DFT (PBEsol) gives SnInAg2 in No. 10 (superlattice with 1/1 periodicity) a ΔE_f of 0.02 eV per atom.
DFT (PBEsol) gives ordered PdGe0.5Si0.5 in No. 31 (remark: doubtful: it includes the strain energy of another functional's geometry) a ΔE_f of -0.55 eV per atom.
DFT (PBEsol) predicts that NiPdSTe in No. 156 has a ΔE_f of -0.21 eV per atom.
SevenNet-0 (machine-learned potential) predicts that CoMnAs2P2 in No. 10 (superlattice with 1/1 periodicity) has a ΔE_f of -0.41 eV per atom.
PET-OMAD-S (machine-learned potential) gives In6AsPSb4 in No. 156 (superlattice with 2/2 periodicity) a ΔE_f of -0.08 eV per atom.
r2SCAN meta-GGA gives WO3 in No. 167 (remark: doubtful: it includes the strain energy of another functional's geometry) a ΔE_f of -2.27 eV per atom. Measurements on WO3 (P21/c) find a formation enthalpy of -200.84 kcal/mol (298 K, yellow form).
DFT-LDA gives ThZn2 in P6/mmm (remark: doubtful: it includes the strain energy of another functional's geometry) a ΔE_f of -0.24 eV per atom.
MS2 gives AgNaTe in No. 129 (remark: doubtful: it includes the strain energy of another functional's geometry) a ΔE_f of -0.56 eV per atom.
DFT (PBEsol) gives ZrHfGeSiO8 in No. 82 (superlattice with 1/1 periodicity) (remark: doubtful: it includes the strain energy of another functional's geometry) a ΔE_f of -2.96 eV per atom.
DFT-LDA gives Co2Pt2Fe3Mn in No. 38 (remark: doubtful: it includes the strain energy of another functional's geometry) a ΔE_f of 0.02 eV per atom.
DFT (PBEsol) predicts that MnFe3Ni3Co in Amm2 (1 + 1 superlattice) has a ΔE_f of 0.07 eV per atom.
DFT (PBE) predicts that InAlSc4N6 in No. 59 (superlattice with 2/2 periodicity) has a ΔE_f of -1.33 eV per atom.